First-principles data

CaHN2Sr (P-1, triclinic) by rVV10 (remark: doubtful: it includes the strain energy of another functional's geometry) => energy of formation -0.68 eV/atom
Zr2N2O (I4/mmm) by r²SCAN => energy of formation -2.36 eV/atom
CuAsTe (P-3m1) by GGA-PBEsol => energy of formation 0.04 eV/atom
NaO4TaTl2 (Cm, monoclinic) by HSE => energy of formation -1.86 eV/atom